Simulation summary

At the r2SCAN level, tetragonal ZrGaAl2 in No. 139 shows a near-Fermi-level density of states (DOS, window half-width ≈ 0.2 eV) of 0.287 states/eV per atom and a mean Fermi speed of 7.268 10⁵ m/s.

At the PBEsol level, orthorhombic ordered In0.8Ga0.2As0.2Sb0.8 in No. 44 (+2.4% biaxial strain in the (001) plane, other dimensions held) (remark: without LO-TO splitting) shows a top zone-centre optical mode of 193 cm^-1.